DFT results

HF-dosed m-WO3(001), initially clean, at an uptake of 3.7 HF nm⁻², 1.08 nm² surface cell by r2SCAN+rVV10 -> mean Bader charge before modification of surface W bonded to 1 F of the added atoms 3.12 e, mean atoms-in-molecules (AIM) Bader charge after the modification for surface W having 1 added F in its coordination shell 3.24 e, initial mean bond distance to back-bonded O neighbours, intact bonds, for surface W that takes up 1 added F 1.929 Å, final mean length of surviving W–O back bonds at surface W coordinated by 1 added F 1.903 Å
initially bare GaN(10-10), after replacing 2 N by 3 O at 2.0 places per nm², 0.99 nm² cell by r2SCAN+rVV10 -> mean Bader charge before modification of surface Ga bonded to 2 O of the added atoms 1.60 e, mean atoms-in-molecules (AIM) Bader charge after the modification for surface Ga having 2 added O in its coordination shell 1.78 e, initial mean bond distance to back-bonded N neighbours, intact bonds, for surface Ga that takes up 2 added O 1.926 Å, final mean length of surviving Ga–N back bonds at surface Ga coordinated by 2 added O 1.960 Å